Calculated properties

Ga<sub>5</sub>CuLa<sub>6</sub> (space group No. 65) by r2SCAN → plasma energy ħω_p 2.54 eV, RMS Fermi velocity 2.77 ×10⁵ m/s, bulk resistivity × electron mean free path 26.5 ×10⁻¹⁶ Ω m², lowest plasma frequency ω<sub>p</sub> 2.34 eV, ω<sub>p</sub>,max 2.68 eV, ρλ product along the best axis 25.0 ×10⁻¹⁶ Ω m²
Zr5Ga3O (space group P63/mcm) by r2SCAN → plasma energy ħω_p 2.34 eV, RMS Fermi velocity 2.54 ×10⁵ m/s, bulk resistivity × electron mean free path 25.1 ×10⁻¹⁶ Ω m², lowest plasma frequency ω<sub>p</sub> 2.06 eV, ω<sub>p</sub>,max 2.82 eV, ρλ product along the best axis 16.4 ×10⁻¹⁶ Ω m²
Ir<sub>3</sub>CaGe<sub>7</sub> (space group No. 167) by r2SCAN → plasma energy ħω_p 2.62 eV, RMS Fermi velocity 4.00 ×10⁵ m/s, bulk resistivity × electron mean free path 31.8 ×10⁻¹⁶ Ω m², lowest plasma frequency ω<sub>p</sub> 1.92 eV, ω<sub>p</sub>,max 2.91 eV, ρλ product along the best axis 26.0 ×10⁻¹⁶ Ω m²
Sr<sub>4</sub>SbAs (space group No. 123) by r2SCAN+rVV10 → plasma energy ħω_p 3.03 eV, RMS Fermi velocity 5.45 ×10⁵ m/s, bulk resistivity × electron mean free path 29.5 ×10⁻¹⁶ Ω m², lowest plasma frequency ω<sub>p</sub> 2.99 eV, ω<sub>p</sub>,max 3.12 eV, ρλ product along the best axis 28.9 ×10⁻¹⁶ Ω m²